Simulation summary

When Sr2CuNpS5 (#36) is calculated with r²SCAN, the effective electron mass in the a direction is 3.0 m₀ and the effective electron mass in the b direction is 12 m₀.
When Cs3Rb(TeO3)2 (P-3m1) is calculated with r2SCAN+rVV10, the in-plane (ab) electron effective mass is 1.1 m₀ and the electron effective mass along [001] is 5.0 m₀.
We ran r²SCAN on Bi2CuTiO6 (#14) and found that its effective electron mass in the a direction is 9.8 m₀ and its effective electron mass in the b direction is 16 m₀.
When Ca2NiMnO6 (#149) is calculated with r2SCAN+U, the in-plane (ab) electron effective mass is 4.9 m₀ and the electron effective mass along [001] is 2.3 m₀.